First-principles data

formula	space group	theory	result
thallium bismuth indium sulfide TlBi<sub>2</sub>In<sub>3</sub>S<sub>9</sub>	P2<sub>1</sub>/m, monoclinic	r2SCAN meta-GGA	ρ<sub>calc</sub> 5.65 g/cm³; formation energy with respect to competing phases 35 meV per atom; energy of cohesion 3.25 eV per atom
ThAgAuInAl	P4/nmm, tetragonal	r2SCAN meta-GGA	ρ<sub>calc</sub> 10.39 g/cm³; energy of cohesion 4.14 eV per atom; electronic density of states at the Fermi level N(E<sub>F</sub>) 0.386 per eV per atom
KH<sub>2</sub>S<sub>3</sub>	P1, triclinic	r2SCAN+rVV10	ρ<sub>calc</sub> 1.76 g/cm³; formation energy with respect to competing phases 37 meV per atom; energy of cohesion 2.94 eV per atom
PrRu₂Si₂	P4/nmm	r2SCAN meta-GGA	ρ<sub>calc</sub> 7.64 g/cm³; formation energy with respect to competing phases 156 meV per atom; electronic density of states at the Fermi level N(E<sub>F</sub>) 0.56 per eV per atom
Ni-Rh-Cu compound Ni<sub>2</sub>RhCu	P4/mmm, tetragonal	r2SCAN meta-GGA	ρ<sub>calc</sub> 10.07 g/cm³; formation energy with respect to competing phases 41 meV per atom; energy of cohesion 4.62 eV per atom; electronic density of states at the Fermi level N(E<sub>F</sub>) 0.62 per eV per atom
sodium scandium telluride Na<sub>2</sub>Sc<sub>3</sub>Te<sub>4</sub>	P-3m1, trigonal	r2SCAN+rVV10	ρ<sub>calc</sub> 4.35 g/cm³; formation energy with respect to competing phases 71 meV per atom; energy of cohesion 3.97 eV per atom; electronic density of states at the Fermi level N(E<sub>F</sub>) 0.36 per eV per atom
KInO2	R-3m	r2SCAN+rVV10	ρ<sub>calc</sub> 5.40 g/cm³; formation energy with respect to competing phases -136 meV per atom; energy of cohesion 4.20 eV per atom
ordered Mg<sub>0.5</sub>Cd<sub>0.5</sub>Zr<sub>8</sub>C<sub>4</sub>Te<sub>3</sub>	Pm, monoclinic	r2SCAN meta-GGA	ρ<sub>calc</sub> 6.97 g/cm³; energy of cohesion 6.18 eV per atom; electronic density of states at the Fermi level N(E<sub>F</sub>) 0.269 per eV per atom